First-principles data

LAK with a full core hole on r²SCAN geometries run on a-InGaZnO (In:Ga:Zn = 4:1:1), mean spectrum of 56 random O atoms, undefected, smeared by 1 eV, with the energy correction that puts the ZnO peak at its measured position (remark: not checked against measurements; a learned potential made the glass) finished: peak cross-section of the O K-edge absorption (the only peak) = 0.91 Mb
DFT-HSE06 run on atomic nickel adsorbed on suspended monolayer 2H-MoS2 subjected to 4% equibiaxial tension (remark: a hybrid suits the metal reservoir poorly; not checked against measurements) finished: formation energy when neutral (from fcc Ni) = 1.33 eV
r²SCAN + harmonic transition-state theory run on cubic CoSi2 in Fm-3m, no. 225, H hopping between interstitial positions, 1 × 10⁵ Pa H2, excl. tunneling, ideal dilute solution assumed with no compound forming (remark: not checked against measurements) finished: log10 of the permeability in atoms/(m s) (100 °C) = 4.2, log10 of the permeability in atoms/(m s) (400 °C) = 10.8, log10 of the permeability in atoms/(m s) (800 °C) = 13.9
DFT (LDA) run on rock salt ZnO with Se on 8.33% of the anion sites, Zn48O44Se4 cell at its equilibrium lattice parameters (remark: not checked against measurements) finished: lattice constant a = 4.366 Å
one-shot HSE06 on r²SCAN+rVV10 orbitals and geometries run on free-standing slab model of the anatase (I41/amd) TiO2 (101) surface containing 6 cation layers, unpassivated slab, 2×1 in-plane supercell, 2 Al in place of Ti and 1 missing O per 39 Å², dopants in the second cation plane (remark: not checked against measurements; the k-mesh can miss a band edge) finished: ionisation energy (face near the dopants) = 8.50 eV, ionisation energy (far face) = 8.38 eV
DFT-HSE06 run on monoclinic HfO2 in P21/c, no. 14, vacancy-H pair (V_{O}–H_{i}), oxygen site having 4 hafnium neighbours, mean distance 2.20 Å, excess of spin-up over spin-down worth 0 μB at charge -1 and 1 μB at charge -2 (remark: from an extrapolated curve; such values missed their lab check) finished: relaxation energy (charge -2, from the geometry of charge -1) = 0.69 eV, Huang Rhys factor (charge -2, from the geometry of charge -1) = 18
ωB97X-D3(BJ) run on product complex of the gas-phase ligand exchange Cu(dmap)2 + Al(CH3)2Cl → Cu(dmap)Cl + Al(dmap)(CH3)2, doublet; dmap: 1-dimethylamino-2-propoxide finished: Cu-O distance (bond that the reaction breaks) = 1.93 Å, Cu-O Mayer bond order (bond that the reaction breaks) = 0.45, Al-Cl distance (bond that the reaction breaks) = 4.74 Å, Al-Cl Mayer bond order (bond that the reaction breaks) = 0.00, Cu-Cl distance (bond that the reaction forms) = 2.20 Å, Cu-Cl Mayer bond order (bond that the reaction forms) = 0.87
r²SCAN-D4/SMD//B3LYP-D4 run on Si–Si bond rupture in aqueous medium with F⁻ as the etching species (silicon represented by the cluster Si(SiH3)(OH)2–SiH3), no added explicit waters, c(etchant) = 1 mol dm⁻³, via an associative pathway (remark: this method missed its lab check; the change with temperature is unreliable; with so few waters the barrier may be far off) finished: log10 of the Eyring rate per bond in s⁻¹ (80 °C, 1 mol/L of etchant) = 9.5
r²SCAN on HSE06 geometries run on monoclinic ZrO2 in P21/c, Ca on Zr's site next to F on O's site, charge 0, spin 1/2, on the O site with 3 Zr at a mean 2.09 Å, about C1 symmetry, nucleus: Zr with 7 O at 1.99 to 2.35 Å, 2.14 Å from the atom with the most spin (remark: this charge is never the stable one; the isotropic part is numerically unsure by about 3 MHz; the isotropic part lacks core polarization; in a test radical the isotropic part was over 25% off the all-electron value) finished: isotropic ⁹¹Zr hyperfine coupling a = 10.5 MHz
DFT-r2SCAN run on amorphous In-Ga-Zn oxide (In:Ga:Zn = 1:2:1), O atom (bonded to 3 In; 2.96 Å from the defect) at an O vacancy holding two H (charge +2; as one H on metal and a hydroxyl; the missing O was bonded to 1 In, 1 Ga and 1 Zn; nearest metals Zn at 1.9 Å, Ga at 2.1 Å, In at 2.9 Å, Ga at 3.3 Å and Ga at 3.3 Å) (remark: not checked against measurements; a learned potential made the glass; without the cell's charged background, about 0.2 eV higher per unit of positive charge; with the core hole its sign may differ) finished: initial-state O 1s binding-energy shift (relative to its element's mean in the defect-free film) = -0.24 eV, initial-state O 1s binding-energy shift (relative to the same atom without the defect) = -0.10 eV
ωB97M-V/SMD//B3LYP-D4 with 12 explicit outer waters run on aqueous half-reaction [GeCl(OH)3] + 2 H⁺ + 2 e⁻ ⇌ [GeCl(OH)(H2O)] + H2O (remark: the method's mean absolute error on like measurements is 0.19 V) finished: standard reduction potential vs SHE = -0.17 V
DFT-r2SCAN run on α-quartz SiO2, Mg-P pair (Mg_{Si}–P_{Si}), most stable geometry for each charge state (remark: not checked against measurements) finished: lowest principal value of the elastic dipole (positive if it expands the crystal) (charge -1, Fermi level at the valence band top) = -1.9 eV, middle principal value of the elastic dipole (positive if it expands the crystal) (charge -1, Fermi level at the valence band top) = 0.7 eV, highest principal value of the elastic dipole (positive if it expands the crystal) (charge -1, Fermi level at the valence band top) = 7.9 eV
DFT-HSE06 run on C_O with added F near the a-HfO2/a-In2O3 interface, within non-crystalline In2O3, 6.4 Å from interface no. 1 (remark: one site in one model; includes a wider rearrangement of the stack; a lower state of another sort isn't counted; an unsure charge correction; its depth differs with its charge; not checked against measurements) finished: binding energy (positive if bound) relative to interstitial F 5.8 Å into the amorphous In2O3 (Fermi level at the VBM of amorphous In2O3) = 0.85 eV, binding energy (positive if bound) relative to interstitial F 5.8 Å into the amorphous In2O3 (Fermi level at mid-gap of amorphous In2O3) = 0.85 eV, binding energy (positive if bound) relative to interstitial F 5.8 Å into the amorphous In2O3 (Fermi level at the CBM of amorphous In2O3) = 0.85 eV
HISS run on B on Si's site with added H near the interface of pseudomorphic Si0.75Ge0.25 on Si(001), 3.4 Å into the Si0.75Ge0.25 from interface 1 (remark: one site in one model; one charge is only metastable; the passivant doesn't stay bonded at the defect; its rebonding leaves an atom further out short of a bond; the same calculation in HSE06 missed its lab check) finished: transition level above valence band of Si0.75Ge0.25 (0/-1) = 1.99 eV
r²SCAN on HSE06 geometries run on wurtzite GaN in P63mc, Mg on Ga's site next to Mg on Ga's site, charge -1, spin 1/2, about Cs symmetry, nucleus: N with 3 Ga at 1.91 to 1.92 Å and 1 Mg at 2.06 Å, 3.2 Å from the atom with the most spin (remark: in a test radical the isotropic part was over 25% off the all-electron value) finished: isotropic ¹⁴N hyperfine coupling a = 6.65 MHz, axial ¹⁴N hyperfine coupling b (A∥ = a + 2b) = 4.28 MHz
r²SCAN+rVV10 run on amorphous Al2O3 with 7.2 OH per nm², Hf atom (in C16H41HfN4; bonded to 4 N, and to O of the surface) of reacted Hf(NEt2)4 (turned into C16H41HfN4 (with H from the slab, on O)), coverage 0.45 per nm² (remark: one small patch, and a learned potential made the glass; the surface is metastable, as it has a lower form; other products may be lower) finished: shortest bond length Hf-N = 2.05 Å, longest bond length Hf-N = 2.52 Å, bond length Hf-O (to the surface) = 1.93 Å, height above the adsorbate-free surface's top heavy atom = 1.9 Å
RPBE//rev-vdW-DF2 run on loss of one H atom from adsorbed N2H4 to the Ir(111) surface, leaving NH2NH* and H*, at a PF3 precoverage of 2.9 per nm², periodic surface cell of 1.03 square nanometres finished: activation barrier from the adsorbed reactant = 0.84 eV, reverse activation barrier from the separately adsorbed products = 0.93 eV, energy of the transition state less that on the clean surface, both relative to the gas = 0.10 eV
LAK on r²SCAN geometries run on a-GaZnO (Ga:Zn = 1:1), Zn atom (with a share of the trapped electrons; neighbours O at 1.90, 2.03 and 2.11 Å; nearest metal Ga at 2.43 Å; 2.58 Å from the defect) at an O vacancy holding one H (charge -1; as H on metal; the missing O was bonded to 1 Ga and 3 Zn; nearest metals Zn at 1.7 Å, Zn at 1.9 Å, Ga at 2.2 Å, Zn at 2.6 Å and Ga at 3.2 Å) (remark: such values missed their lab check; a learned potential made the glass; metals trap two of the electrons) finished: quadrupole coupling C_Q of ⁶⁷Zn = 35.2 MHz, field-gradient asymmetry η = 0.63
DFT-PBEsol run on diffusion of the pair of substitutional Mo and a vacancy on Al sites along the Σ5 (310)[001] symmetric tilt grain boundary in L12 Al3Sc (remark: not checked against measurements) finished: segregation energy from the same defect in bulk Al3Sc (negative if bound) = -2.52 eV
DD-PBE0 on HSE06 geometries run on ZrHfO4 in Pc, no. 7, substitutional Cr impurity at the Hf site (Cr_{Hf}), polar orthorhombic phase, Hf and Zr in alternate (001) planes, charge -2, spin 2, about C1 symmetry, nucleus: Cr with 5 O at 2.05 to 2.28 Å, part of the defect and with the most spin finished: net spin on the atom (in its Voronoi cell) = 3.711 electrons
RPBE run on Zr substituting for Cu at the (211) twin boundary in θ-CuAl2, one solute atom per 0.74 nm² (remark: not checked against measurements; a lower, rearranged form isn't counted; may depend strongly on the coverage) finished: Rice-Wang change in the work of separation per solute atom (negative if embrittling) (solute left where the cleavage finds it) = 0.42 eV
PBE0-D3(BJ) on r²SCAN+rVV10 geometries run on a-LaAlO3, one H2 molecule, at one cell's bottleneck, in a ring of 2 Al, 2 La and 4 O atoms, centred 1.79 Å from the nearest atom of the undisturbed glass, closest contact H to O 1.81 Å (remark: not checked against measurements; a learned potential made the glass; for the intact gas, which may also react with the glass) finished: barrier to permeation (highest point of the easiest path through the glass, relative to the free gas) = 1.11 eV, barrier to diffusion (highest point of the easiest path through the glass, relative to the lowest site) = 1.23 eV
PBEsol on HSE06 geometries run on orthorhombic Hf0.5Zr0.5O2(100) on amorphous SiO2, O vacancy with added H (charge +3; 1.4 Å into the amorphous SiO2 from the interface; nearest its centre are H at 0.0 Å, O at 1.0 Å and O at 1.7 Å) in a stack (remark: atoms' shifts narrowly missed their lab check; one small model of the interface; the alloy is an ordered stand-in; includes a wider rearrangement of the stack; atoms move off their sites; the passivant doesn't stay bonded at the defect) finished: initial-state O 1s binding-energy shift caused by the defect (one atom 3.4 Å from the defect's centre, the 3rd highest in value of 3 sorts there) = 0.56 eV, initial-state O 1s binding-energy shift caused by the defect (one atom 3.4 Å from the defect's centre, the 2nd highest in value of 3 sorts there) = 0.72 eV, initial-state O 1s binding-energy shift caused by the defect (one atom 3.4 Å from the defect's centre, the highest in value of 3 sorts there) = 0.78 eV, initial-state O 1s binding-energy shift caused by the defect (one atom 3.5 Å from the defect's centre) = 0.55 eV
HSE06 on r²SCAN geometries run on a-InGaZnO (In:Ga:Zn = 5:1:6), Zn atom (bonded to 4 O; 2.76 Å from the defect) at interstitial H (charge -1; as a hydroxyl; nearest metals Zn at 2.3 Å, Zn at 2.4 Å, Zn at 2.5 Å, In at 2.5 Å and Zn at 2.8 Å) (remark: such values missed their lab check; a learned potential made the glass; it may ionize in a larger cell; metals trap two of the electrons, and in HSE06 such forms are almost never as stable as charge +1) finished: quadrupole coupling C_Q of ⁶⁷Zn = -15.2 MHz